Calculated properties

1. a single Pt adatom on Nb(100): r2SCAN+rVV10 distance to the nearest Nb atom (at the easiest hop's saddle) 2.49 Å, height above the clean surface's outermost atom (at the easiest hop's saddle) 2.10 Å, Bader charge (at the easiest hop's saddle) -1.00 e, magnitude of its Hirshfeld spin moment (at the easiest hop's saddle) 0.00 μB